* Mn impurity in the Σ19 (116)[1-10] symmetric tilt boundary of bcc molybdenum, taking the place of molybdenum atoms, 1.63 solute atoms per square nanometre: r2SCAN + Landauer transport (remark: this method missed its lab check on pure metals' clean boundaries; what a magnetic solute adds depends strongly on the functional; the functionals differ on the solute's moment; may not be converged) solute contribution to the specific grain boundary resistance -0.031 fΩ m², specific resistance 0.820 fΩ m², R̄ 50.3 %, Landauer G/A 0.6136 ×10¹⁵ S/m²
* Mo at the Σ7 (0001) twist grain boundary in hcp Ru, substituting for Ru, 2.26 solute atoms per nm²: r2SCAN + Landauer transport (remark: this method missed its lab check on pure metals' clean boundaries; may not be converged) solute contribution to the specific grain boundary resistance 0.041 fΩ m², specific resistance 0.668 fΩ m², R̄ 53.0 %, Landauer G/A 0.7930 ×10¹⁵ S/m²
* P solute at the fcc Cu Σ3 (112)[1-10] STGB, taking the place of copper atoms, 1.6 solute atoms per square nanometre: PBEsol + Landauer transport (remark: the same calculation in r2SCAN missed its lab check on pure metals' clean boundaries; may not be converged) solute contribution to the specific grain boundary resistance 0.158 fΩ m², specific resistance 0.262 fΩ m², R̄ 22.8 %, Landauer G/A 0.8704 ×10¹⁵ S/m²
* Cu substituting for Al at the Σ3 (111)[1-10] symmetric tilt grain boundary in CsCl-type NiAl, solute coverage of 1.76 nm⁻²: r2SCAN + Landauer transport (remark: this method missed its lab check on pure metals' clean boundaries; the solute hardly binds there; the solute's site lies off the boundary plane; may not be converged) solute contribution to the specific grain boundary resistance 0.092 fΩ m², specific resistance 0.792 fΩ m², R̄ 46.1 %, Landauer G/A 0.5825 ×10¹⁵ S/m²